Calculated properties

GGA-PBE run on ZnGeI4, nanosheet finished: electron affinity = 4.24 eV
PET-MAD-S 1.6+D3(BJ) (machine-learned potential) run on WMo3S7Se (space group P3m1), -3% axial strain in the [1-100] direction finished: cell volume per atom = 17.8 Å^3/atom
LDA run on B2 HfPt finished: DOS within ~0.2 eV of EF = 0.779 states/eV per atom, average Fermi velocity = 6.539 10⁵ m/s
PET-OMat-S (machine-learned potential) run on TaNb4N5 (space group P-6m2), -1% axial strain in the [11-20] direction finished: E_strained − E_unstrained = 1.815 meV per atom, σ (uniaxial, tension positive) = -5.307 GPa
MACE-MPA-0 (machine-learned potential) run on MgZn3O4 (space group Cm), under biaxial strain of -1.2% in the (100) plane finished: E_strained − E_unstrained = 2.401 meV per atom, half-trace of the in-plane stress tensor (compression negative) = -2.635 GPa
GGA-PBE run on NbCrN2 (space group Pmm2), -1.2% axial strain in the [001] direction finished: DOS within ~0.2 eV of EF = 0.467 states/eV per atom, average Fermi velocity = 2.680 10⁵ m/s, E_strained − E_unstrained = 2.339 meV per atom, σ (uniaxial, tension positive) = -6.797 GPa
r²SCAN run on CdHgS2 (space group Cm), +1% uniaxial strain along [100], other dimensions held finished: electron effective mass = 0.08 mₑ
r²SCAN run on LiBiO3 (space group R-3), same cell size and shape as LiNbO3 (remark: doubtful) finished: hole conductivity effective mass (directional harmonic mean) = 2.335 mₑ